Calculated properties

reaction cymene* + O* → cyclo[C(CH(CH2)(CH3))CHCHC(CH3)CHCH]* + OH* on Ru(10-15), cymene: p-cymene by rev-vdW-DF2 (remark: not checked against measurements) → surface reaction energy ΔE, each adsorbate in its own cell 0.00 eV